| crystal | symmetry | functional | remark | energy of mixing from Fe5Co4Ni and Ru5Co4Ni in the P4/m structure [meV/atom] |
|---|---|---|---|---|
| Co4 Fe1 Ni1 Ru4 | P4/m | TM | doubtful: it includes the strain energy of another functional's geometry | 64.77 |